{"compound": "OH-terminated amorphous HfO2 (6.7 groups/nm²) bearing O-Ru(PhEt)(Et-chd·H)* formed from Ru(PhEt)(Et-chd) and O-H*", "system": "reaction Ru(PhEt)(Et-chd·H)* + H2 → RuH(PhEt)* + Et-chd·H2, A = 1.19 nm², P = 10 Pa", "method": "transition-state theory on HSE06-D3(BJ)//r2SCAN+rVV10", "remark": "not checked against measurements; a lower path may exist; one patch of a glass that a learned potential made; the precursor's own reaction is doubtful; the saddle may be that of another motion", "Arrhenius activation energy for reaction from the adsorbed state (250 °C) [eV]": 1.03, "log10 of the first-order rate constant for reaction of the adsorbed species, in s⁻¹, at 250 °C": 2.0, "log10 of the reverse rate constant in s⁻¹ at 250 °C": 10.6, "log10 of the reactive sticking coefficient at 250 °C": -10.5}
{"compound": "(110) face of molybdenum with a half monolayer of atomic oxygen adsorbed in threefold hollow positions (2×1 periodicity)", "system": "reaction HfCp(NMe2)3 → C11H22HfN3* + H* (by C-H scission, on the surface's metal atoms; HfCp(NMe2)3 = (cyclopentadienyl)tris(dimethylamido)hafnium), A = 1.12 nm², P = 10 Pa", "method": "transition-state theory on rev-vdW-DF2//r2SCAN+rVV10", "remark": "this method missed its lab check on sticking probabilities; a lower path may exist; crowded by its periodic images; other bonds change too; with estimated vibrations", "Arrhenius activation energy for reaction from the adsorbed state (250 °C) [eV]": 0.49, "log10 of the first-order rate constant for reaction of the adsorbed species, in s⁻¹, at 250 °C": 10.0}
{"compound": "β-Si3N4(0001) with 6.0 OH and 6.0 NH per nm², carrying the product of O-H* + Ru(dmpd)2 → O-Ru(dmpd)* + Hdmpd", "system": "reaction Ru(dmpd)* + H2 → RuH* + Hdmpd, A = 1.50 nm², P = 10 Pa", "method": "transition-state theory on ωB97M-V//r2SCAN+rVV10", "remark": "not checked against measurements; a spin crossing wasn't calculated; the precursor's own reaction is doubtful; the saddle may be that of another motion; the slab has a lower form", "Arrhenius activation energy for reaction from the adsorbed state (250 °C) [eV]": 0.38, "log10 of the first-order rate constant for reaction of the adsorbed species, in s⁻¹, at 250 °C": 10.2, "log10 of the reverse rate constant in s⁻¹ at 250 °C": 12.3, "log10 of the gross forward rate per site in s⁻¹ at 250 °C, not corrected for the reverse reaction": 1.3}
{"compound": "bare Cu(111)", "system": "reaction Ru(tmm)(CO)3 → Ru(tmm)(CO)2* + CO* (Ru(tmm)(CO)3 = tricarbonyl(trimethylenemethane)ruthenium) at a full inhibitor layer of butyl(dimethylamino)dimethylsilane (bound by SiMe2(nBu)(NMe2) → SiC8H20N* + ½ H2; 1.3 per nm²), less one molecule per cell,, 1.48 nm² cell, gas at 10 Pa", "method": "transition-state theory on r2SCAN+rVV10", "remark": "not checked against measurements; with estimated vibrations", "Arrhenius activation energy for reaction from the adsorbed state (250 °C) [eV]": 0.46, "log₁₀ of the Arrhenius prefactor for the surface reaction starting from the adsorbed state, in s⁻¹, at 250 °C": 13.1, "log10 of the first-order rate constant for reaction of the adsorbed species, in s⁻¹, at 250 °C": 8.7, "log10 of the reverse rate constant in s⁻¹ at 250 °C": 4.4, "log10 of the gross forward rate per site in s⁻¹ at 250 °C, not corrected for the reverse reaction": 4.2}
{"compound": "amorphous SiO2 after drying, with exposed, strained Si and a free OH coverage of 1.4 per nm²", "system": "reaction C6H6N* + H2 → aniline + H* at a full inhibitor layer of aniline (bound by aniline → C6H6N* + H*; 1.4 per nm²), A = 1.45 nm², P = 10 Pa", "method": "transition-state theory on HSE06-D3(BJ)//r2SCAN+rVV10", "remark": "r2SCAN+rVV10 missed its lab check on layers' densities and losses; a higher saddle may lie on the way; a lower path may exist; one patch of a glass that a learned potential made; the slab has a lower form", "Arrhenius activation energy for reaction from the adsorbed state (250 °C) [eV]": 2.28, "log10 of the first-order rate constant for reaction of the adsorbed species, in s⁻¹, at 250 °C": -11.1, "log10 of the reverse rate constant in s⁻¹ at 250 °C": -4.0, "log10 of the reactive sticking coefficient at 250 °C": -24.3}
{"compound": "bare Co(0001) slab", "system": "reaction C2H5O* + H2O → EtOH + OH* at a full inhibitor layer of ethanol (bound by EtOH → C2H5O* + ½ H2; 5.4 per nm²), A = 1.47 nm², P = 10 Pa", "method": "transition-state theory on rev-vdW-DF2//r2SCAN+rVV10", "remark": "r2SCAN+rVV10 missed its lab check on layers' densities and losses; includes a rearrangement of the surface; the top comes before the co-reactant splits", "Arrhenius activation energy for reaction from the adsorbed state (250 °C) [eV]": 0.15, "log10 of the first-order rate constant for reaction of the adsorbed species, in s⁻¹, at 250 °C": 11.3}
{"compound": "(110) face of tungsten with a half monolayer of atomic oxygen adsorbed in threefold hollow positions (2×1 periodicity)", "system": "reaction [C4H9S]* + HfCl4 → Cl* + [C4H9S]HfCl3* at a full inhibitor layer of butanethiol (bound by BuSH → C4H9S* + ½ H2; 5.3 per nm²), less one molecule per cell,, A = 1.70 nm², P = 10 Pa", "method": "transition-state theory on rev-vdW-DF2//r2SCAN+rVV10", "remark": "not checked against measurements; from a constrained structure, not a true saddle; the reference layer relaxed to a lower form; the top may be a constrained point on the way into the layer; with estimated vibrations", "Arrhenius activation energy for reaction from the adsorbed state (250 °C) [eV]": 1.36, "log10 of the first-order rate constant for reaction of the adsorbed species, in s⁻¹, at 250 °C": -0.4, "log10 of the reverse rate constant in s⁻¹ at 250 °C": -1.1, "log10 of the gross forward rate per site in s⁻¹ at 250 °C, not corrected for the reverse reaction": -9.6}
{"compound": "clean TiN (100) facet", "system": "reaction Ru(tmm)(CO)3 → Ru(tmm)(CO)2* + CO* (Ru(tmm)(CO)3 = tricarbonyl(trimethylenemethane)ruthenium) at a full inhibitor layer of p-toluidine (bound by toluidine → C7H8N* + ½ H2; 5.6 per nm²), less one molecule per cell,, A = 1.78 nm², P = 10 Pa", "method": "transition-state theory on r2SCAN+rVV10", "remark": "not checked against measurements; from a constrained structure, not a true saddle; its electronic state is in doubt; with estimated vibrations", "Arrhenius activation energy for reaction from the adsorbed state (250 °C) [eV]": 4.59, "log₁₀ of the Arrhenius prefactor for the surface reaction starting from the adsorbed state, in s⁻¹, at 250 °C": 11.3, "log10 of the first-order rate constant for reaction of the adsorbed species, in s⁻¹, at 250 °C": -33.0}
{"compound": "Si0.5Ge0.5(100) surface with each dimer's Si bearing OH and its Ge bearing H, on alternate sides of the dimer row", "system": "reaction O-H* + Ru(tmm)(CO)3 → O-Ru(CO)3(tmm·H)* (Ru(tmm)(CO)3 = tricarbonyl(trimethylenemethane)ruthenium) at a full inhibitor layer of (dimethylamino)trimethylsilane (bound by SiMe3(NMe2) + H* → SiC3H9* + C2H7N; 3.3 per nm²), less one molecule per cell,, A = 1.22 nm², P = 10 Pa", "method": "transition-state theory on HSE06-D3(BJ)//r2SCAN+rVV10", "remark": "not checked against measurements; one random arrangement of the alloy; with estimated vibrations", "Arrhenius activation energy for reaction from the adsorbed state (250 °C) [eV]": 1.54, "log10 of the first-order rate constant for reaction of the adsorbed species, in s⁻¹, at 250 °C": -2.8, "log10 of the reverse rate constant in s⁻¹ at 250 °C": 3.2, "log10 of the gross forward rate per site in s⁻¹ at 250 °C, not corrected for the reverse reaction": -11.6}
{"compound": "a-Al2O3 slab with 7.2 surface OH per nm²", "system": "reaction MoCl5 → MoCl5* (between the inhibitors) at a full inhibitor layer of bis(dimethylamino)dimethylsilane (bound by SiMe2(NMe2)2 + H* → SiC4H12N* + C2H7N; 1.8 per nm²), A = 1.11 nm², P = 10 Pa", "method": "transition-state theory on rev-vdW-DF2//r2SCAN+rVV10", "remark": "not checked against measurements; from a constrained structure, not a true saddle; one patch of a glass that a learned potential made; the slab has a lower form; the top may be a constrained point on the way into the layer; with estimated vibrations", "Arrhenius activation energy for reaction from the adsorbed state (400 °C) [eV]": 0.32, "log10 of the reverse rate constant in s⁻¹ at 400 °C": 4.6, "log10 of the gross forward rate per site in s⁻¹ at 400 °C, not corrected for the reverse reaction": 0.8}
{"compound": "amorphous WO3 with 4.1 OH per nm² (a model of tungsten's native oxide)", "system": "reaction O-H* + MoO2Cl2 → O-MoO2Cl* + HCl at a full inhibitor layer of trimethoxy(propyl)silane (bound by Si(nPr)(OMe)3 + H* → SiC5H13O2* + CH4O; 2.0 per nm²), less one molecule per cell,, 1.46 nm² cell, gas at 10 Pa", "method": "transition-state theory on optB88-vdW//r2SCAN+rVV10", "remark": "not checked against measurements; from a constrained structure, not a true saddle; one patch of a glass that a learned potential made; with estimated vibrations", "Arrhenius activation energy for reaction from the adsorbed state (400 °C) [eV]": 0.43, "log10 of the first-order rate constant for reaction of the adsorbed species, in s⁻¹, at 400 °C": 10.0, "log10 of the reverse rate constant in s⁻¹ at 400 °C": 11.6, "log10 of the reactive sticking coefficient at 400 °C": -1.3}
{"compound": "GaN(0001) with 0.75 ML OH + 0.25 ML H2O on the surface Ga atoms", "system": "reaction O-H* + MoCl5 → O-MoCl4* + HCl, A = 1.05 nm², P = 10 Pa", "method": "transition-state theory on HSE06-D3(BJ)//r2SCAN+rVV10", "remark": "r2SCAN+rVV10 missed its lab check on sticking probabilities; a higher saddle may lie on the way; a lower, reacted state exists; includes a surface proton's move; other bonds change too; the polar slab has an unscreened field; the slab has a lower form", "Arrhenius activation energy for reaction from the adsorbed state (250 °C) [eV]": 1.17, "log10 of the first-order rate constant for reaction of the adsorbed species, in s⁻¹, at 250 °C": 1.2}